Computed values

| crystal | space group | case | observed | theory | remark | result |
|---|---|---|---|---|---|---|
| trigonal In₃Ga₂Al₃N₈ | #156 | neutral aluminum antisite on the indium site (site 1 of 3), 48-atom supercell, elemental reference states | - | PET-OMat-S (machine-learned potential) | - | defect formation energy -3.46 eV |
| trigonal GeBi₄Te₇ | #164 | neutral vacancy on the bismuth sublattice (site 2 of 2), 36-atom simulation cell | - | r2SCAN | doubtful: the moment doesn't fit the electron count, so bands are partly filled on this k-mesh | total magnetic moment per cell 2.555 Bohr magnetons; highest spin magnetic moment among all atomic sites 0.275 Bohr magnetons |
| Zr₂TiSnS₈ | - | isolated sheet | - | HSEsol | - | ionization potential (IP) 6.90 eV |
| orthorhombic HfZrSi₂ | #31 | - | - | PBE | doubtful: it includes the strain energy of another functional's geometry | formation energy per atom -0.88 eV per atom |
| BiSbTe3 | P21/m | - | - | HSEsol | - | calculated E_g (direct) 0.297 eV |
| orthorhombic Ta₂WMo₃ | #38 | - | - | PET-MAD-S 1.6 (machine-learned potential) | - | bulk modulus K 186 GPa |
| zinc-blende gallium monoarsenide | - | (110) surface, 4.0 Å thick layer | bulk GaAs (cubic, F-43m): band gap = 1.4 eV (298 K) | PBE | - | calculated E_g (direct) 1.875 eV |
| rhombohedral GeSi₄ | #166 | boron dopant on a silicon site (site 2 of 4), sublattice concentration 1/24 | Si0.8Ge0.2 (alloy, amorphous): optical gap = 1.62 eV (film, hydrogenated (a-Si1-xGex:H), glow discharge) | LDA | - | calculated largest gap near E_F 0.423 eV; calculated HOMO-LUMO gap 0.000 eV |
| hexagonal TaNb₄N₅ | #187 | titanium dopant on a tantalum site, sublattice concentration 1/4 | - | PBEsol | - | ΔE_sub -0.55 eV |
| hexagonal Ti₂Ga | #194 | - | - | PBEsol | - | density of states N(E) averaged over approximately E_F ± 0.4 eV 1.067 states/eV per atom |
| YBCO (YBa2Cu3O7) | - | - | - | PBEsol | doubtful | density of states N(E) averaged over approximately E_F ± 0.4 eV 0.357 states/eV per atom |
| orthorhombic ZrTiNbN₃ | #44 | - | - | PBE | - | density of states N(E) averaged over approximately E_F ± 0.2 eV 0.397 states/eV per atom |